HSE06+D3(BJ) predicts that 3R-tungsten disulfide (+1.5% (0001) biaxial strain) has a theoretical minimum direct band gap of 2.109 eV. In the lab, unstrained WS2 (3R, R3m) shows a smallest direct gap of 2.06 eV (77 K, A exciton transition energy, exciton binding not added).
HISS predicts that BaPtWO6 (P312) has a theoretical minimum direct band gap of 4.121 eV.